r²SCAN gives the (511) surface plane of Ca3Ti2O7 (calcium titanium oxide) (Cmcm) a surface energy of 1.2 J/m2.